First-principles data

AlN(10-10), with one OH on each top Al and one H on each top N, after adsorbing 8.6 HCl per nm², reaction HCl(g) → HCl(surface, split or whole), 0.93 nm² cell; HSE06//r²SCAN+rVV10 (remark: not checked against measurements; a rebuilt layer, which a real surface needn't reach; the starting surface has a lower form); mean reaction energy (from zero up to this coverage) -0.92 eV; mean reaction energy (from 6.5 per nm² up to this coverage) -0.45 eV
hydroxylated m-HfO₂ (1̄11) surface, terminal OH density 2.3 nm⁻² and bridging OH density 2.3 nm⁻², following replacement of 0.8 OH nm⁻² by Cl, reaction OH(surface) + 1/2 Cl2(g) → Cl(surface) + 1/2 O2(g) + 1/2 H2(g), 1.31 nm² slab cell; HSE06//r²SCAN+rVV10 (remark: not checked against measurements); mean reaction energy (from zero up to this coverage) 1.23 eV
initially clean Cu(111) after adsorption of 9.1 Br atoms per nm², reaction 1/2 Br2(g) → Br(surface), 0.66 nm² slab cell; RPBE//r²SCAN+rVV10 (remark: r2SCAN+rVV10 missed its lab check; a rebuilt layer, which a real surface needn't reach); mean reaction energy (from zero up to this coverage) -0.80 eV; mean reaction energy (from 6.1 per nm² up to this coverage) 0.30 eV
amorphous Si₃N₄ with NH₂ and NH (rearranged, 6.9 HCl adsorbed per nm²), reaction HCl(g) → HCl(surface, split or whole), 1.16 nm² slab cell; HSE06//r²SCAN+rVV10 (remark: not checked against measurements; a rebuilt layer, which a real surface needn't reach; its edge-sharing tetrahedra may be unusually reactive; one patch of a glass that a learned potential made); mean reaction energy (from zero up to this coverage) -1.11 eV; mean reaction energy (from 5.2 per nm² up to this coverage) -0.76 eV